First-principles data

Formula  Symmetry  System  Method  Calculated band gap [eV]
Sc3As2S  -  (010) thin film, thickness ~8 Å, Al replacing the outermost Sc atoms  HSE06  0.00
Sn4GeTe5  I4, no. 79  (100) facet, 4.9-Å-thick slab  HSE06  0.86
Ag5Cu3  I4mm, no. 107  (100) facet, 5.9-Å-thick slab  r2SCAN+SOC  0.00
orthorhombic nickel monogermanide  Pnma, no. 62  (100) facet, 10.6-Å-thick slab  PBEsol  0.00